Computed values

We ran r²SCAN on Br on the Cl site (site 2 of 2) in SrTl2SnCl6 (space group R3) (on 1 of 18 sublattice sites) and found that its substitution energy is 0.33 eV.
We ran GGA-PBEsol on P substituting for C in rock-salt ThC (space group Fm-3m) (1 in 16) and found that its substitution energy is -1.96 eV.
When As on the Ti site in anti-CdI2-type Ti2O (on 1 of 18 sublattice sites) is calculated with GGA-PBEsol, the substitution energy is 1.02 eV.
We ran r²SCAN+rVV10 on Pt on the Ir site (site 1 of 2) in Sc2Ir3Rh3B4 (space group P2/m) (on 1 of 6 sublattice sites) and found that its substitution energy is 0.12 eV.
When Ag on the Pd site (site 1 of 3) in Pd2Au3Cu (space group C2/m) (on 1 of 12 sublattice sites) is calculated with GGA-PBEsol, the substitution energy is -0.02 eV.
When Be substituting for Mg (next to 1 S and 3 Se) in MgCdSSe (space group Cm) (1 in 8) is calculated with HSE, the substitution energy is 1.24 eV.
We ran GGA-PBEsol on Zn on the Co site in Co2B (space group I4/mcm) (on 1 of 16 sublattice sites) and found that its substitution energy is 0.60 eV.
We ran DFT-LDA on Pb on the Nb site in wolframite InNbO4 (on 1 of 4 sublattice sites) (remark: doubtful: it includes the strain energy of another functional's geometry) and found that its substitution energy is 8.87 eV.